DFT results

PBEsol predicts that Mg$_2$Hg$_3$Se$_3$Te$_2$ [#160] (+1.5% (0001) biaxial strain) has a strain energy of 3.191 meV/atom and an average in-plane stress (tensile positive) of 1.122 GPa.

AM05 gives RuPtO$_4$ [#65] a calculated E$_g$ of 0.00 eV.

LDA predicts that AgTlInAlF6 [F-43m] (remark: doubtful) has a directional harmonic mean hole mass ⟨1/m$_h$*⟩⁻¹ of 4.913 m₀.

RS-DDH gives rhombohedral KNbO$_3$ (+1% (10$\bar{1}$0) biaxial strain) a calculated minimum direct band gap of 4.770 eV.

Stillinger-Weber (force field) predicts that Hg$_2$Zn$_3$S$_5$ [#160] (+2% uniaxial deformation along [11$\bar{2}$0]) has a V/N of 21.9 Å³ per atom.

PBEsol predicts that V$_5$Cu [#65] has a near-Fermi-level density of states (DOS, window half-width ≈ 0.2 eV) of 1.211 states/eV per atom, a Hill-averaged shear modulus G$_H$ of 56.10 GPa, a Young's modulus E in the Hill approximation of 153.4 GPa, a Drude ħω_p (rms average over x, y and z) of 4.606 eV, an orientation-averaged ρλ product of 7.423 10⁻¹⁶ Ω m² and a polycrystalline Poisson's ratio ν (Hill average) of 0.367.

PBEsol gives ErZrTi$_2$P$_2$ [#107] a formation energy per atom of -1.17 eV atom⁻¹.

PBEsol+D3(BJ) predicts that InAl$_3$P$_2$As$_2$ [#8] (remark: doubtful: it includes the strain energy of another functional's geometry) has a formation energy per atom of -0.35 eV atom⁻¹.

PET-MAD-S 1.6 (machine-learned potential) predicts that Ga$_2$PSb [#26] has a V/N of 24.2 Å³ per atom.

r²SCAN+SOC gives Ti2C [Fd-3m] a near-Fermi-level density of states (DOS, window half-width ≈ 0.4 eV) of 0.495 states/eV per atom.

PET-OMat-S (machine-learned potential) predicts that MoSi2-type Ti$_2$Pd [#139] (-4.5% (100) biaxial strain) has a softest optical mode frequency at q = 0 (negative if unstable) of 156.7 1/cm.

PET-OMat-S (machine-learned potential) predicts that TaCo$_2$Cu [#71] has a V/N of 12.5 Å³ per atom.

PBEsol gives Na$_3$VS$_3$Se [#160] (remark: doubtful) a directional harmonic mean hole mass ⟨1/m$_h$*⟩⁻¹ of 4.798 m₀.

r2SCAN predicts that Ti4BC3 [Cm] has a ρ of 5.052 g/cc, a mean NN distance of 1.998 Å, a unit-cell edge length a of 6.199 Å, a unit-cell parameter b of 6.146 Å, a c-axis lattice parameter of 4.388 Å and a β (conventional cell) of 110.4 deg.

PET-OMAD-S+D3(BJ) (machine-learned potential) predicts that In$_5$GaSe$_3$S$_3$ [#156] has a formation energy per atom of -0.51 eV atom⁻¹.

HSE06 predicts that beta-Zn$_2$P$_2$O$_7$ has a mean Zn-site bond distance (CN = 6) of 2.143 Å.

HISS gives SrCaIr4Ge4 [Cmmm] a near-Fermi-level density of states (DOS, window half-width ≈ 0.2 eV) of 0.196 states/eV per atom.

PBEsol predicts that MnRh2 [C2/m] (remark: not the ground state; without LO-TO splitting) has a maximum zone-center phonon frequency (no LO-TO splitting) of 251 1/cm.

MS1 gives NiSi2 [I4/mcm] a calculated E$_g$ of 0.00 eV.

HSE06+D3(BJ) gives Sb$_2$OSe$_2$ [#12] a softest optical mode frequency at q = 0 (negative if unstable) of 36.11 1/cm.

PBEsol gives MgCdO$_2$ [#160] a Hill-averaged shear modulus G$_H$ of 28.39 GPa, a Young's modulus E in the Hill approximation of 78.29 GPa, a relative energy vs. the R$\bar{3}$m polymorph of 82.16 meV/atom, a polycrystalline Poisson's ratio ν (Hill average) of 0.379 and a polycrystalline longitudinal sound velocity of 5.376 km s⁻¹.

MACE-MPA-0 (machine-learned potential) gives HfTiAu [#129] a V/N of 18.8 Å³ per atom.

MVS predicts that TlSnF$_3$ [#148] has a directional harmonic mean hole mass ⟨1/m$_h$*⟩⁻¹ of 2.668 m₀.

rVV10 gives Hf$_3$S$_3$Se$_2$Te [#156] ((0001)-plane biaxial strain: +2.25%, cell clamped out of plane) (remark: without LO-TO splitting) a maximum zone-center phonon frequency (no LO-TO splitting) of 288 1/cm.

EAM (force field) gives ZrPd$_5$ [#65] a softest optical mode frequency at q = 0 (negative if unstable) of 100.2 1/cm.

HSE06 gives Mg$_3$ZnO [#221] (remark: without LO-TO splitting) a maximum zone-center phonon frequency (no LO-TO splitting) of 374 1/cm.

r2SCAN predicts that CsRbK2OI2 [I4mm] has a formation energy per atom of -1.59 eV atom⁻¹.

PBEsol predicts that LiSrAs [P63/mmc] has a softest optical mode frequency at q = 0 (negative if unstable) of 86.98 1/cm, a lowest photon energy hν with α ≥ 10 μm⁻¹ of 2.081 eV, a reflectance (589 nm) of 39.58 %, a refractive index at 589 nm of 4.326, an extinction coefficient κ (λ = 589 nm) of 0.524 and a refractive index at 193 nm of 1.106.

HSE06 predicts that Mo2Co [I4/mcm] has a near-Fermi-level density of states (DOS, window half-width ≈ 0.2 eV) of 0.731 states/eV per atom.

PET-OMAD-S (machine-learned potential) gives Zr2As [I4/mmm] (+2% uniaxial strain along [001]) a softest optical mode frequency at q = 0 (negative if unstable) of 97.92 1/cm.

r2SCAN gives TlSnI3 [R-3, No. 148] a softest optical mode frequency at q = 0 (negative if unstable) of 19.66 1/cm.

MACE-MPA-0+D3(BJ) (machine-learned potential) gives AlIn$_3$GeO$_8$ [#8] a V/N of 12.4 Å³ per atom.